Calculated properties

r2SCAN ΔSCF on r2SCAN+rVV10 geometries predicts that an N atom (in C4H13N2Si; bonded to 2 H and Si) of the adsorbed product of the step N-SiH2(NEt2)* + NH2 → N-SiH(NH2)(NEt2)* + H (earlier: SiH2(NEt2)2 binds at N-H and loses NEt2 as HNEt2) on (0001) face of beta-Si<sub>3</sub>N<sub>4</sub> bearing 6.0 NH<sub>2</sub> and 6.0 NH species per square nanometre (at a coverage of 0.67/nm²) (remark: its lab check passed, but had no case like this; the product may have lower forms) has a core-level N 1s binding energy (from the vacuum level of the adsorbate-free surface, calibrated to one measured line) of 402.70 eV, a core-level N 1s binding-energy shift (relative to the substrate's own line) of 2.28 eV, an initial-state part of the N 1s shift (relative to the substrate's own line) of 1.04 eV and a final-state (screening) part of the N 1s shift (relative to the substrate's own line) of 1.24 eV.